First-principles data

| formula | system | method | remark | log10(net TOF / s⁻¹) at 150 °C, without competing reactions | log10(net TOF / s⁻¹) at 250 °C, without competing reactions | log10(net TOF / s⁻¹) at 350 °C, without competing reactions | log10(net TOF / s⁻¹) at 450 °C, without competing reactions |
|---|---|---|---|---|---|---|---|
| amorphous SiO2 surface with an OH density of 4.1 nm⁻² | reaction O-H* + Si3H8 → O-SiH2(SiH3)* + SiH4, 1.45 nm² slab cell, gas phase at 10 Pa | transition-state theory on ωB97M-V//r²SCAN+rVV10 | r2SCAN+rVV10 missed its lab check on sticking probabilities; one patch of a glass that a learned potential made; the slab has a lower form; with estimated vibrations | -16.2 | -13.4 | -11.4 | -10.0 |